MnTcO<sub>3</sub> (R3c), (11-23)-oriented surface | r²SCAN+U (remark: may be polar) | specific surface energy: 1.62 J/m^2
HfFeNi4 (F-43m), (210) surface | r2SCAN meta-GGA | specific surface energy: 2.46 J/m^2
CsCl-type VMn, (2 1 0)-oriented surface | r2SCAN meta-GGA | specific surface energy: 2.42 J/m^2
Cs<sub>2</sub>MgGe<sub>4</sub> (Pccn), (0 1 1)-oriented surface | r2SCAN meta-GGA | specific surface energy: 0.16 J/m^2
Mn<sub>2</sub>RhIr (Cmmm), (2 0 1)-oriented surface | r2SCAN meta-GGA | specific surface energy: 2.48 J/m^2
Cs8CrO5(N3)3F (P1), (10-1) surface, no spin | r²SCAN+rVV10 (remark: perhaps lowered by a distortion) | specific surface energy: 0.24 J/m^2
Mo<sub>3</sub>Co<sub>4</sub>ZnGe<sub>4</sub> (I-42m), (1 1 1)-oriented surface, spin-restricted | r²SCAN+rVV10 (remark: may be polar) | specific surface energy: 2.68 J/m^2
BiTaCl<sub>8</sub> (C2/c), (1 1 -1)-oriented surface | r²SCAN+rVV10 | specific surface energy: 0.15 J/m^2
In<sub>2</sub>Sb<sub>2</sub>S (R-3m), (11-23)-oriented surface | r²SCAN+rVV10 | specific surface energy: 0.24 J/m^2
KCu<sub>2</sub>F<sub>6</sub> (Ima2), (3 1 0)-oriented surface | r²SCAN+rVV10 | specific surface energy: 0.60 J/m^2
Hf<sub>3</sub>Zn<sub>11</sub> (Immm), (1 2 3)-oriented surface | r2SCAN meta-GGA | specific surface energy: 1.52 J/m^2
MoMn (Pm-3m), (110) surface | r2SCAN meta-GGA | specific surface energy: 2.34 J/m^2
Zr<sub>2</sub>Ti<sub>6</sub>CrMn<sub>6</sub>Fe<sub>9</sub> (R-3m), (11-23)-oriented surface | r2SCAN meta-GGA | specific surface energy: 2.44 J/m^2
NaSrBiO<sub>4</sub> (P4<sub>1</sub>22), (1 1 0)-oriented surface | r2SCAN meta-GGA | specific surface energy: 0.69 J/m^2
NaBe<sub>2</sub>BC<sub>2</sub> (Pnma), (1 0 0)-oriented surface | r2SCAN meta-GGA | specific surface energy: 0.64 J/m^2
Mn2Fe2Co (R-3m), (10-11) surface | r2SCAN meta-GGA | specific surface energy: 2.08 J/m^2
Bi<sub>3</sub>RhZrIr<sub>3</sub>O<sub>14</sub> (R-3m), (21-31)-oriented surface | r2SCAN meta-GGA | specific surface energy: 1.21 J/m^2
Fe3As (P63/mmc), (21-30) surface | r2SCAN meta-GGA | specific surface energy: 1.24 J/m^2
A15 Nb<sub>3</sub>Te, (2 2 1)-oriented surface | r2SCAN meta-GGA | specific surface energy: 1.81 J/m^2
Mg<sub>2</sub>MnNi<sub>2</sub>Ga (C2), (0 0 1)-oriented surface | r2SCAN meta-GGA | specific surface energy: 1.14 J/m^2
AsTeBr (F-43m), (3 3 1)-oriented surface | r²SCAN+rVV10 | specific surface energy: 0.26 J/m^2
Cd<sub>3</sub>InCr<sub>8</sub>AsSe<sub>3</sub>S<sub>12</sub> (Pm), (1 1 0)-oriented surface | r2SCAN meta-GGA (remark: may be polar) | specific surface energy: 0.72 J/m^2
Ta2TcO7 (I-4m2), (103) surface | r2SCAN meta-GGA | specific surface energy: 1.44 J/m^2
W<sub>2</sub>MnB<sub>4</sub> (Immm), (1 1 0)-oriented surface | r2SCAN meta-GGA | specific surface energy: 2.13 J/m^2
TiNb<sub>3</sub>Te<sub>6</sub> (P6<sub>3</sub>22), (0001)-oriented surface | r²SCAN+rVV10 | specific surface energy: 0.77 J/m^2
Ti<sub>2</sub>W<sub>2</sub>C<sub>3</sub> (R-3m), (10-17)-oriented surface | r2SCAN meta-GGA | specific surface energy: 1.90 J/m^2
Na<sub>2</sub>CuSb (Cmcm), (1 1 0)-oriented surface | r2SCAN meta-GGA | specific surface energy: 0.39 J/m^2
Fe<sub>5</sub>Al<sub>4</sub> (I4/mmm), (2 1 0)-oriented surface | r2SCAN meta-GGA | specific surface energy: 1.97 J/m^2
Mn<sub>4</sub>Si<sub>2</sub>B (I4/mmm), (0 0 1)-oriented surface | r2SCAN meta-GGA | specific surface energy: 1.42 J/m^2
Ag<sub>4</sub>TeO<sub>5</sub> (I4/m), (3 2 1)-oriented surface | r2SCAN meta-GGA (remark: may be polar) | specific surface energy: 0.87 J/m^2
LiFeSe2 (P3m1), (11-20) surface | r²SCAN+rVV10 | specific surface energy: 0.31 J/m^2
Rb3K(BF4)4 (P21/m), (001) surface | r2SCAN meta-GGA | specific surface energy: 0.15 J/m^2